Formula	Symmetry	System	Theory	Remark	Isotropic hyperfine parameter a for ¹⁹⁷Au [MHz]	¹⁹⁷Au anisotropic hyperfine coupling b (A∥ = a + 2b) [MHz]
elemental silicon	-	gold–chromium defect pair (Au_Si–Cr_i), charge +1, spin 1, about C3v symmetry, nucleus: Au with 4 Si at 2.36 to 2.49 Å and 1 Cr at 2.59 Å, part of the defect, 2.59 Å from the atom with the most spin	DD-PBE0 on HSE06 geometries	transition-metal guests' couplings missed their lab check; may be spin-contaminated; rough, as it's sensitive to the k-mesh; the orbital term is left out, and may be large	-12.4	-0.09
alpha-aluminum(III) oxide	R-3c	substitutional gold on the aluminum site (AuAl), charge -1, spin 1/2, about C1 symmetry, nucleus: Au with 6 O at 2.05 to 2.42 Å, part of the defect and with the most spin	PBEsol on HSE06 geometries	transition-metal guests' couplings missed their lab check; the orbital term is left out, and may be large	-101	-24.0